{"compound": "β-silicon nitride", "space_group": "P6₃/m, No. 176", "system": "native Si interstitial, total spin moment of 1 μB in the +1 charge state and 0 μB in the 0 charge state", "method": "DD-r2SCAN", "remark": "the spin is unsure; such values missed their lab check", "vertical optical emission energy, conduction band to defect, charge +1 before capture [eV]": 1.93, "Franck-Condon photoionization energy for electron release from charge 0 [eV]": 3.93, "classical (Franck-Condon) emission energy for radiative hole capture at charge 0 [eV]": 3.02, "vertical optical ionization energy, hole to the valence band, initial charge state +1 [eV]": 5.02}
{"compound": "elementary step Ir(CH₂CHCH)(CO)₃* → Ir(CO)₃* + CH₂CHCH* on Si-terminated IrSi(011) (b < a < c setting)", "method": "RPBE//rev-vdW-DF2", "remark": "this method puts whole depositions too far uphill", "energy of reaction with all species adsorbed separately [eV]": -1.28}